Computed values

At the HSE06 + spin-orbit coupling level, tetragonal Be2SnSiAs4 [I-4] shows a undoped Seebeck coefficient (600 K) of 27 μV/K.
At the r2SCAN + spin-orbit coupling level, hexagonal ordered W0.5Mo0.5S2 [P-6m2] (remark: The undoped crystal's own electrons and holes change the coefficient by 10 μV/K or more up to 10¹⁸ per cm³ at 900 K, and the second set's often at heavier doping and lower temperature too. Those values hang on the gap, and on giving electrons and holes the same relaxation time. r2SCAN usually makes a gap too narrow. HSE06 gives these bands a gap of 1.34 eV) shows a undoped Seebeck coefficient (c, 900 K) of 26 μV/K.
At the HSE06 + spin-orbit coupling level, Bi2Te2S [P21/m] shows a undoped Seebeck coefficient (third, 300 K) of -45 μV/K.
At the r2SCAN + spin-orbit coupling level, rhombohedral ordered Mg0.2Cd0.8S [R3m] shows a undoped Seebeck coefficient (900 K) of -760 μV/K.
At the HSE06 + spin-orbit coupling level, hexagonal CdO [P6_3mc] shows a undoped Seebeck coefficient (a, 600 K) of -699 μV/K, a undoped Seebeck coefficient (a, 900 K) of -458 μV/K, a undoped Seebeck coefficient (c, 600 K) of -746 μV/K and a undoped Seebeck coefficient (c, 900 K) of -498 μV/K.
According to HSE06 + spin-orbit coupling, orthorhombic ZnInON [Pmc2_1] has a undoped Seebeck coefficient (600 K) of -659 μV/K and a undoped Seebeck coefficient (900 K) of -437 μV/K.
At the HSE06 + spin-orbit coupling level, rhombohedral ordered Ba0.8Sr0.2Te [R-3m] shows a undoped Seebeck coefficient (c, 900 K) of -326 μV/K.
At the HSE06 + spin-orbit coupling level, rhombohedral Sb2TeSe2 [R3m] shows a undoped Seebeck coefficient (a, 900 K) of -3 μV/K.
At the r2SCAN + spin-orbit coupling level, rhombohedral Sr6P3N [R-3] (remark: The undoped crystal's own electrons and holes change the coefficient by 10 μV/K or more up to 10¹⁸ per cm³ at 900 K, and the second set's often at heavier doping and lower temperature too. Those values hang on the gap, and on giving electrons and holes the same relaxation time. r2SCAN usually makes a gap too narrow; The holes are so heavy that they may hop rather than move in bands, which the calculation assumes) shows a undoped Seebeck coefficient (a, 600 K) of -919 μV/K and a undoped Seebeck coefficient (c, 600 K) of -962 μV/K.
According to r2SCAN + spin-orbit coupling, Ba4P2O [Cmce] (remark: The undoped crystal's own electrons and holes change the coefficient by 10 μV/K or more up to 10¹⁸ per cm³ at 900 K, and the second set's often at heavier doping and lower temperature too. Those values hang on the gap, and on giving electrons and holes the same relaxation time. r2SCAN usually makes a gap too narrow. HSE06 gives these bands a gap of 1.58 eV) has a undoped Seebeck coefficient (600 K) of -528 μV/K.
At the HSE06 + spin-orbit coupling level, monoclinic BiScS3 [P2_1/m] shows a undoped Seebeck coefficient (600 K) of 66 μV/K.
According to r2SCAN + spin-orbit coupling, Ba2TeSe5 [Cm] (remark: The undoped crystal's own electrons and holes change the coefficient by 10 μV/K or more up to 10¹⁸ per cm³ at 600 K and up to 10¹⁹ at 900 K, and the second set's often at heavier doping and lower temperature too. Those values, of which some even have their sign reversed, hang on the gap, and on giving electrons and holes the same relaxation time. r2SCAN usually makes a gap too narrow. HSE06 gives these bands a gap of 0.99 eV) has a undoped Seebeck coefficient (300 K) of 28 μV/K.
At the HSE06 + spin-orbit coupling level, monoclinic BiRe2O6 [C2/c] shows a undoped Seebeck coefficient (best conducting, 300 K) of -8 μV/K, a undoped Seebeck coefficient (best conducting, 600 K) of -5 μV/K, a undoped Seebeck coefficient (best conducting, 900 K) of 2 μV/K, a undoped Seebeck coefficient (second, 300 K) of -19 μV/K and a undoped Seebeck coefficient (second, 900 K) of -18 μV/K.
According to r2SCAN + spin-orbit coupling, orthorhombic LaI3 [Cmcm] has a undoped Seebeck coefficient (a, 900 K) of 481 μV/K, a undoped Seebeck coefficient (b, 900 K) of 423 μV/K and a undoped Seebeck coefficient (c, 900 K) of 983 μV/K.
At the HSE06 + spin-orbit coupling level, La3Ge3Cl2 [C2/m] shows a undoped Seebeck coefficient (300 K) of -7 μV/K.
According to r2SCAN + spin-orbit coupling, orthorhombic BaLaCuTeS2 [Cmcm] (remark: The undoped crystal's own electrons and holes change the coefficient by 10 μV/K or more up to 10¹⁸ per cm³ at 900 K, and the second set's often at heavier doping and lower temperature too. Those values hang on the gap, and on giving electrons and holes the same relaxation time. r2SCAN usually makes a gap too narrow. HSE06 gives these bands a gap of 1.60 eV) has a undoped Seebeck coefficient (a, 900 K) of 24 μV/K.
At the HSE06 + spin-orbit coupling level, triclinic As2Se3 [P-1] shows a undoped Seebeck coefficient (900 K) of -170 μV/K.
At the HSE06 + spin-orbit coupling level, Bi3ScS6 [R-3] shows a undoped Seebeck coefficient (900 K) of 141 μV/K.
According to HSE06 + spin-orbit coupling, rhombohedral ZnAl4As4Se [R3m] has a undoped Seebeck coefficient (a, 900 K) of -496 μV/K and a undoped Seebeck coefficient (c, 900 K) of -831 μV/K.
According to HSE06 + spin-orbit coupling, tetragonal Ba2Ca2Sb2S [I4/mmm] has a undoped Seebeck coefficient (c, 900 K) of 198 μV/K.
At the HSE06 + spin-orbit coupling level, monoclinic ZnInGeAs3 [Cm] shows a undoped Seebeck coefficient (best conducting, 300 K) of -169 μV/K, a undoped Seebeck coefficient (best conducting, 600 K) of -107 μV/K, a undoped Seebeck coefficient (best conducting, 900 K) of -110 μV/K, a undoped Seebeck coefficient (second, 300 K) of -368 μV/K and a undoped Seebeck coefficient (second, 600 K) of -192 μV/K.
According to HSE06 + spin-orbit coupling, Bi2Te3-type In2Te3 [R-3m] has a undoped Seebeck coefficient (300 K) of 8 μV/K and a undoped Seebeck coefficient (900 K) of 8 μV/K.
According to r2SCAN + spin-orbit coupling, trigonal ordered Mg0.2Zn0.8Te [P3m1] has a undoped Seebeck coefficient (c, 900 K) of -795 μV/K.
According to HSE06 + spin-orbit coupling, Ca3C3Se [P-6m2] has a undoped Seebeck coefficient (a, 900 K) of 614 μV/K and a undoped Seebeck coefficient (c, 900 K) of -608 μV/K.